Simulation summary

C2H2 on the (0001) surface of ruthenium precovered with 3.9 oxygen atoms per nm², cell cross-section 1.02 nm^2 by optB88-vdW//rev-vdW-DF2 (remark: the same calculation in rev-vdW-DF2 missed its lab check on clean surfaces) => adsorption energy, with more negative values meaning stronger binding -2.47 eV, coverage-induced change in adsorption energy from the clean surface (positive if weaker) 0.53 eV
AlCl3 adsorbed on bare diamond(100), with symmetric dimers (2×1), coverage 0.99 per nm², intact by ωB97M-V//r²SCAN+rVV10 (remark: the same calculation in r2SCAN+rVV10 missed its lab check; partly dissociated, with a bond stretched by over 18%; counts from the monomer, though the vapour can be largely dimers) => Ead (negative values indicate attraction to the surface) -2.42 eV
CF3 adsorbed on Si0.5Ge0.5(100)-(2×1), with one H on each dimer atom, coverage 0.82 per nm², intact by HSE06-D3//r²SCAN+rVV10 (remark: not checked against measurements; one random arrangement of the alloy; at best metastable, as a reacted form is lower in r2SCAN+rVV10; a bond of the surface opens) => Ead (negative values indicate attraction to the surface) -0.98 eV
AlMe2(OiPr) adsorbed on fluorinated wurtzite ZnO(10-10), with 11.9 F per nm², coverage 0.75 per nm², intact by HSE06-D3//r²SCAN+rVV10 (remark: not checked against measurements; counts from the monomer, though the vapour can be largely dimers; the surface is metastable, as it has a lower form; at best metastable, as a reacted form is lower in r2SCAN+rVV10; a bond of the surface opens) => Ead (negative values indicate attraction to the surface) -2.50 eV
CoCp(CO)2 adsorbed on amorphous Si3N4 with 4.3 NH2 and 4.3 NH per nm², non-dissociative adsorption, θ = 0.86 nm⁻² by ωB97M-V//r²SCAN+rVV10 (remark: not checked against measurements; one small patch, and a learned potential made the glass; the surface is metastable, as it has a lower form) => Ead (negative values indicate attraction to the surface) -0.77 eV
GaMe3 adsorbed on fluorinated rutile TiO2(110), with 5.2 terminal F and 5.2 bridging F per nm², coverage 0.87 per nm², intact by rev-vdW-DF2//r²SCAN+rVV10 (remark: not checked against measurements; the gap nearly closes, so it's sensitive to the cell and method; depends on the slab's thickness; the surface is metastable, as it has a lower form; at best metastable, as a reacted form is lower in r2SCAN+rVV10) => Ead (negative values indicate attraction to the surface) -0.38 eV
trisilylamine adsorbed on bare NiAl(110), non-dissociative adsorption, θ = 1.08 nm⁻² by vdW-DF2 (remark: the same calculation in r2SCAN+rVV10 missed its lab check; at best metastable, as a reacted form is lower in r2SCAN+rVV10) => Ead (negative values indicate attraction to the surface) -0.43 eV
adsorbed IrCl3 on the Si-terminated (011) facet of IrSi (axes chosen so that b < a < c) by optB88-vdW//rev-vdW-DF2 (remark: the same calculation in rev-vdW-DF2 missed its lab check; a bond is so stretched that an adsorbate may be little more than its pieces; some starts fell apart, so it may be short-lived) => adsorption energy, with more negative values meaning stronger binding -4.71 eV, energy of formation from Ir(s), HCl(g) and H2(g) -1.65 eV